With r2SCAN meta-GGA, we obtain for dissolved Sn in TiSi₂ [Cmcm, #63] (rich limits from the elemental reference phases or the onset of spontaneous vacancy formation, neglecting secondary compound phases) (remark: this method missed its lab check) an equilibrium activation energy Q for diffusion via Si vacancies in the Ti-rich limit, measured from its lowest-energy site of 0.62 eV and an activation energy for Si-vacancy-mediated diffusion at equilibrium under Si-rich conditions, referenced to the most stable site of 1.33 eV. Calculations on dissolved K in NiSi2 [Fm-3m] (rich limits set by the pure elements or spontaneous vacancies, ignoring other compounds) with RPBE on r²SCAN geometries (remark: the same calculation in r2SCAN missed its lab check) yield an equilibrium activation energy Q for diffusion via Si vacancies in the Ni-rich limit, measured from its lowest-energy site of 0.45 eV and an activation energy for Si-vacancy-mediated diffusion at equilibrium under Si-rich conditions, referenced to the most stable site of 0.92 eV.